{"compound": "AlCu", "space_group": "P4/mmm, #123", "system": "on the lattice of CuNi", "method": "PBEsol", "avg. NN distance rNN [Å]": 2.422, "average of the 12 shortest interatomic distances from the Al site [Å]": 2.536}
{"compound": "Ge3SO6", "space_group": "Cmcm, #63", "system": "at 2 GPa", "method": "LDA", "cell parameter a [Å]": 9.652, "b-axis length [Å]": 10.27, "unit-cell parameter c [Å]": 5.379, "density ρ [g/cm3]": 4.308, "avg. NN distance rNN [Å]": 1.738}